DFT results

molybdenum (Im-3m, #229), decohesion at a (100) layer of arsenic atoms substituting for molybdenum, arsenic sheet concentration 2.52/nm², equivalent to 1 in every 4 primitive planar cells, neutral supercell, split at an interlayer distance of 1.58 Å
functional: r²SCAN
remark: r2SCAN probably overstates the clean faces' magnetism
energy per unit area to pull the two half-crystals rigidly apart by 0.25 Å: 0.427 J m-2
energy per unit area to pull the two half-crystals rigidly apart by 0.45 Å: 1.092 J m-2
energy per unit area to pull the two half-crystals rigidly apart by 0.58 Å: 1.575 J m-2
energy per unit area to pull the two half-crystals rigidly apart by 0.65 Å: 1.838 J m-2
energy per unit area to pull the two half-crystals rigidly apart by 0.9 Å: 2.736 J m-2
energy per unit area to pull the two half-crystals rigidly apart by 1.4 Å: 4.188 J m-2

elemental rhodium (Fm-3m, #225), decohesion at a (111) layer of molybdenum atoms substituting for rhodium, molybdenum sheet concentration 4.0/nm², equivalent to 1 in every 4 primitive planar cells, neutral supercell, split at an interlayer distance of 2.19 Å
functional: r²SCAN
remark: r2SCAN probably overstates the clean faces' magnetism
ideal work of separation (rigid, fully separated): 4.959 J m-2